DFT results

Sc4RuAg2Ga in R-3m was studied in SevenNet-0 (machine-learned potential), where its bulk elastic modulus equals 79 GPa.
Within mBEEF, orthorhombic MoTiV2 in Immm, #71 is found to have a DOS near E_F (about ±0.4 eV) of 1.337 states/eV per atom.
monoclinic GePt4Si2SnSr2 in P2_1/m, #11 (2:2 superlattice) was studied in r2SCAN, where its calculated density equals 10.11 g/cm3, its average nearest-neighbor distance equals 2.619 Å, its lattice parameter a equals 8.903 Å, its b-axis length equals 4.374 Å, its c equals 10.15 Å and its interaxial angle β in the conventional cell equals 90.64 deg.
Within r2SCAN, Ni5CuIn2 in R-3m is found to have a DOS near E_F (about ±0.4 eV) of 0.763 states/eV per atom.
trigonal ordered Mg0.5Zn0.5O in P3m1, #156 (1:1 superlattice) was studied in HSE06, where its theoretical VBM–CBM gap equals 3.52 eV. Experimentally, Mg0.5Zn0.5O (alloy) has a band gap of 4.5 eV (film).
Within SCAN, tetragonal AgPd2Zn in P4/mmm, #123 is found to have a cell volume per atom of 14.8 Å³/atom.
Within HSE12s, hexagonal AgAuIn4 in P-6m2, #187 (1:1 superlattice) is found to have a theoretical VBM–CBM gap of 0.00 eV.
MnNiN in P2/m (1 + 1 superlattice) was studied in MGGAC, where its net magnetic moment μ equals 0.73 μB per atom.
Within PBEsol+D3, monoclinic Al2BrClSSe in Pm, #6 (1:1 superlattice) is found to have a photon energy at which the absorption coefficient reaches 10 μm⁻¹ of 4.263 eV, a spectral reflectance at 589 nm of 14.67 %, a n(589 nm) of 2.241, a k at 589 nm of 0.000, a n(193 nm) of 2.027 and a k at 193 nm of 1.337.
Within r2SCAN, rhombohedral Ag3Ca4Cu3Ga2 in R-3m, #166 (1:1 superlattice) is found to have a DOS near E_F (about ±0.4 eV) of 0.471 states/eV per atom.
orthorhombic CoFeRu4Sc6 in Pmmm, #47 (1:1 superlattice) was studied in HISS, where its theoretical VBM–CBM gap equals 0.00 eV.
Within PET-OMat-S (machine-learned potential), monoclinic As2In4PSb in Pm, #6 (2:2 superlattice) is found to have a Hill-averaged shear modulus G_H of 23.52 GPa, an E_VRH of 60.19 GPa, a ν (Hill average) of 0.280, a theoretical Vickers hardness (H_v, empirical model) of 3.551 GPa, a polycrystalline longitudinal sound velocity of 3.851 km s⁻¹ and a transverse wave speed c_T in a polycrystalline solid of 2.129 km s⁻¹.
Within HSE06, tetragonal CoFeSc4 in I422, #97 is found to have a theoretical VBM–CBM gap of 0.00 eV.
cubic ordered RhAl0.5In0.5 in Fm-3m, #225 (1:1 superlattice) was studied in HSE06 (remark: doubtful: it includes the strain energy of another functional's geometry), where its formation energy per atom equals -0.92 eV atom⁻¹.
Within PBEsol, tetragonal CuGaTa4 in I422, #97 is found to have a DOS near E_F (about ±0.4 eV) of 0.713 states/eV per atom.
tetragonal Cs2LaN4Re in I-4, #82 was studied in r2SCAN (remark: doubtful), where its harmonic mean of the directional hole effective masses equals 1.092 m_0.
orthorhombic B4Mo2NbV in Amm2, #38 was studied in PET-OMAD-S (machine-learned potential), where its bulk elastic modulus equals 261 GPa.
Within optB88-vdW, hexagonal Al3Hf2Os in P6_3/mmc, #194 (remark: doubtful: it includes the strain energy of another functional's geometry) is found to have a formation energy per atom of -0.58 eV atom⁻¹.
tetragonal As2CdPb in I-42d, #122 was studied in r2SCAN, where its cell volume per atom equals 30.0 Å³/atom.
monoclinic Pt2Si4TiZr in C2/m, #12 (2:2 superlattice) was studied in SevenNet-0 (machine-learned potential) (remark: doubtful: it relaxed to a cell whose proportions differ from the given one's by over 8%), where its Hill-averaged shear modulus G_H equals 28.90 GPa, its E_VRH equals 81.38 GPa, its ν (Hill average) equals 0.408, its polycrystalline longitudinal sound velocity equals 4.693 km s⁻¹, its transverse wave speed c_T in a polycrystalline solid equals 1.850 km s⁻¹ and its elastic-constant Debye temperature T_D equals 248.9 K.
rhombohedral Co3Ir3Ti2 in R-3m, #166 (1:1 superlattice) was studied in SevenNet-l3i5 (machine-learned potential), where its formation energy per atom equals -0.49 eV atom⁻¹.
TiVN2 in R-3m (1 + 1 superlattice) was studied in PBEsol, where its theoretical VBM–CBM gap equals 0.00 eV.
A free-standing 2D crystal of SSb2Se2 (double layer, interlayer rotation 180°, Se at the S top site) was studied in r²SCAN+D4, where its electron affinity equals 4.82 eV.
Within SevenNet-l3i5 (machine-learned potential), BaSrPb2Br2 in R-3m (2 + 2 superlattice) is found to have a cell volume per atom of 37.5 Å³/atom.